Calculated properties

We ran rev-vdW-DF2 on the surface reaction CO2_ads → CO_ads + O_ads on Mo(110) with 10.7 × 10¹⁴ cm⁻² of preadsorbed O (1.12 nm² cell) (remark: this method missed its lab check on clean surfaces' barriers; the layer has a lower arrangement that the search missed; any barrier to entering the layer is left out) and found that its transition-state energy relative to the gas-phase reactant is -0.21 eV. We ran optB88-vdW//rev-vdW-DF2 on the surface reaction HCl_ad → Cl_ad + H_ad on Ir(111) in the presence of 5.8 preadsorbed O per nm² (1.03 nm² cell) (remark: the same calculation in rev-vdW-DF2 missed its lab check on clean surfaces' barriers; any barrier to entering the layer is left out) and found that its transition-state energy relative to the gas-phase reactant is -0.29 eV. When Si2H6* → SiH3SiH2* + H* on Mo-precovered, Si-terminated tetragonal MoSi2(112) (19.4 Mo/nm²) (1.24 nm² cell) is calculated with optB88-vdW//rev-vdW-DF2 (remark: the same calculation in rev-vdW-DF2 missed its lab check on clean surfaces' barriers; the surface itself rearranges; the layer rearranges into a lower form than its reference; only an estimate, as no saddle converged), the transition-state energy relative to the gas-phase reactant is -3.15 eV. When the reaction Pt(MeCp)(CH3)3* → Pt(MeCp)(CH3)2* + CH3* on Si-terminated PtSi(011) (axes b < a < c) precovered with 3.8 N(CH3)2 per nm² (1.58 nm² cell) is calculated with RPBE//rev-vdW-DF2, the transition-state energy relative to the gas-phase reactant is 1.99 eV. When the reaction Al(acac)I2* → Al(acac)I* + I* on Al/Co-terminated CoAl(110) (acac: acetylacetonate) is calculated with RPBE//rev-vdW-DF2 (remark: the barrier may be far too high, as the path may not begin at the reactant's lowest pose), the transition-state energy relative to the gas-phase reactant is 0.27 eV. We ran RPBE//rev-vdW-DF2 on the reaction SiI2* → SiI* + I* on Si-terminated C49-TiSi2(021) (axes a < c < b) (remark: the saddle has no imaginary mode on a rigid slab) and found that its transition-state energy relative to the gas-phase reactant is -1.29 eV. We ran rev-vdW-DF2 on Al–Cl scission in adsorbed Al(CH3CH(CH2)CH3)2Cl yielding surface-bound Al(CH3CH(CH2)CH3)2 and Cl fragments on Al/Rh-terminated RhAl(110) (remark: this method missed its lab check) and found that its transition-state energy relative to the gas-phase reactant is -1.86 eV. When the reaction HCOOH* → COOH* + H* on Rh(111) precovered with 6.0 CO per nm² (1.01 nm² cell) is calculated with optB88-vdW//rev-vdW-DF2 (remark: the same calculation in rev-vdW-DF2 missed its lab check on clean surfaces' barriers; any barrier to entering the layer is left out), the transition-state energy relative to the gas-phase reactant is -0.44 eV. When the reaction Ir(EtCp)(cod)* → Ir(EtCp)* + cod* on Al/Ir-terminated IrAl(110) (cod: 1,5-cyclooctadiene) is calculated with RPBE//rev-vdW-DF2 (remark: the path may rise further; only an estimate, as no saddle converged), the transition-state energy relative to the gas-phase reactant is 2.26 eV. We ran RPBE//rev-vdW-DF2 on the reaction Al(CH3CH(CH2)CH3)2(CH3O)* → Al(CH3CH(CH2)CH3)(CH3O)* + CH3CH(CH2)CH3* on Al-terminated Al3Ta(110) (remark: the path may not begin at the reactant's pose) and found that its transition-state energy relative to the gas-phase reactant is -0.58 eV. We ran RPBE//rev-vdW-DF2 on the reaction Ru(C2H5)Cp(CO)2* → Ru(cyclo[CCHCHCHCH])(C2H5)(CO)2* + H* on Ru(0001) precovered with 3.1 C2H5 per nm² (1.59 nm² cell) and found that its transition-state energy relative to the gas-phase reactant is 1.13 eV and its difference in gas-referenced transition-state energy between the covered and clean surfaces (covered − clean) is 0.98 eV. We ran rev-vdW-DF2 on H2O* dissociation to OH* and H* on the Al/Ni-terminated NiAl(110) surface at a preadsorbed O coverage of 10.7 nm⁻² (0.94 nm² cell) (remark: this method missed its lab check on clean surfaces' barriers; the barrier may be too high, as the path starts above the reactants' lowest state; the surface itself rearranges; any barrier to entering the layer is left out) and found that its transition-state energy relative to the gas-phase reactant is -0.09 eV. We ran r2SCAN+rVV10//rev-vdW-DF2 on SiCl3I* → SiCl3* + I* on the Si-terminated Mo3Si(110) surface (remark: the same calculation in rev-vdW-DF2 missed its lab check; DFT didn't follow the whole path) and found that its transition-state energy relative to the gas-phase reactant is -0.55 eV. When Al(CH3)Cl2* dissociation to Al(CH3)Cl* + Cl* at the (0001) surface of cobalt is calculated with rev-vdW-DF2 (remark: this method missed its lab check; an earlier saddle may be higher; a reactant or product has no intact minimum; further bonds break past the saddle), the transition-state energy relative to the gas-phase reactant is -1.84 eV. When loss of one I atom from adsorbed SiBr3I to the surface, forming SiBr3* and I*, on Si-terminated WSi2(112) in the tetragonal phase is calculated with RPBE//rev-vdW-DF2, the transition-state energy relative to the gas-phase reactant is 0.43 eV. We ran rev-vdW-DF2 on the elementary step Al(C2H5)3* → Al(C2H5)2* + C2H5* over the Al termination of θ-CuAl2(001) in the presence of 2.2 preadsorbed acac ligands per nm² (1.83 nm² cell, acac: acetylacetonate) (remark: this method missed its lab check on clean surfaces' barriers; the layer has a lower arrangement that the search missed; the surface itself rearranges; the layer rearranges into a higher form than its reference, and a lower one may exist; only an estimate, as no saddle converged) and found that its transition-state energy relative to the gas-phase reactant is -0.31 eV.